## trigonal V6N (space group P-31m)
optB88-vdW results
formation energy: -0.31 eV per atom

## tetragonal Y2SbO2 (space group I4/mmm)
LDA results
formation energy: -3.01 eV per atom